Calculated properties

Within DFT (r2SCAN), GeSi2O6 (C2) (remark: doubtful) is found to have a hole effective mass (harmonic mean over directions) of 3.316 m0.
ordered GaSe₀.₅S₀.₅ (P3m1, No. 156) (-3% biaxial strain in the (0001) plane) was studied in PBE+D3(BJ), where its hole effective mass (harmonic mean over directions) equals 0.370 m0, its strain energy per atom equals 17.52 meV atom⁻¹ and its ⟨σ∥⟩ (tension positive) equals -4.104 GPa.